Computed values

crystal, system, method, remark, result
amorphous SiO2 with 4.1 Si-CH3 per nm², "etch step (*O)2Si(CH3)2 + HF(g) + HF(g) → (*O)2SiF(CH3) + CH4(g) + HF(g) (HF replacing CH3, with a second HF as the proton's relay), at the Si that starts bonded to O at 1.64, O at 1.65, C at 1.84 and C at 1.85 Å, whose 1.85 Å bond breaks, 1.45 nm² cell", transition-state theory on HSE06-D3(BJ)//r2SCAN+rVV10 with a ωB97M-V cluster correction, r2SCAN+rVV10 missed its lab check on barriers; may include the release of crowding strain; one patch of a glass that a learned potential made; one site of one small amorphous model, "log10 k (k in s⁻¹, reaction from the adsorbed state, 25 °C) -23.6; log10 k (k in s⁻¹, reaction from the adsorbed state, 250 °C) -8.5; log10 k (k in s⁻¹, reaction from the adsorbed state, 600 °C) -0.5"
organosilica glass (SiCOH) with Si:CH3 = 3:2 (model composition Si27C18O45H54), "reaction Si-O + HCl → Si-Cl + H-O of one molecule with one Si-O bond, at one 1.63 Å bond picked for a low transition state, with the attacked Si bonded to 3 O and 1 C, and the leaving O to 2 Si at an angle of 140° to the bond", PBE0-D3(BJ) on r2SCAN+rVV10 geometries, the glass is a bond-switching model, calculated Γ-point band gap of the cell before the molecule is introduced 7.88 eV; calculated HOMO–LUMO gap of the reactant-complex cell at Γ 7.98 eV; calculated electronic gap of the cell at k = 0 in the transition state (TS) 7.41 eV; calculated cell bandgap at the Γ point after the reaction 7.90 eV